At the HISS level, carbon in place of oxygen plus added hydrogen close to where amorphous Al<sub>2</sub>O<sub>3</sub> meets the (001) surface of bixbyite-phase In<sub>2</sub>O<sub>3</sub> (located in bixbyite-type In<sub>2</sub>O<sub>3</sub> at a distance of 2.5 Å from interface 1) (remark: one site in one model; the passivant doesn't stay bonded at the defect; includes a wider rearrangement of the stack; its depth differs with its charge; the same calculation in HSE06 missed its lab check) shows an E(+3/-1) − E<sub>V</sub> in bixbyite In<sub>2</sub>O<sub>3</sub> of 3.43 eV.